Benchmark for Tl2WCl6 (Fm-3m)

Lattice constant a
- calculated, r2SCAN: 9.828 Å
- calculated, PBE: 10.07 Å
- lab: 9.87 Å (K2PtCl6 type)